Calculated properties

excess bromine atom in a-WSi2, ground-state site, average across supercells
functional: r2SCAN meta-GGA
remark: a most stable site has a host atom moved to another place, and a lower one may have been missed; a learned potential made the glass
nearest-neighbour distance of Br: 2.51 Å
first-shell coordination number of Br: 3.7